Simulation summary

* TiHfS4 (F222): PBE unit cell dimension a 7.008 Å, b lattice parameter 7.017 Å, unit-cell parameter c 10.88 Å, volumetric mass density 4.404 g cm⁻³, mean NN distance 2.448 Å, mean Hf–neighbor distance (6 nearest neighbors) 2.507 Å
* (110)-oriented orthorhombic GeSiO4 surface (C222_1), 10.0 Å slab: PBE0@PBE calculated lowest direct band-gap energy E_dir 6.498 eV
* C (Fd-3m), (110) surface, 6.3 Å film, hydrogen-capped: LDA EA 0.59 eV
* Ba2LaTaO6 (R-3), neutral O vacancy, 40-atom cell: PBE0@PBE calculated widest DOS gap near the Fermi level EF 3.828 eV, calculated gap between the highest occupied and lowest unoccupied levels 1.919 eV